Simulation summary

Compound  Space group  System  Theory  Calculated smallest direct gap [eV]
BiSbAs2O10  P-1  biaxial ε_∥ = +1%, (100) plane  HSE06@PBE  2.301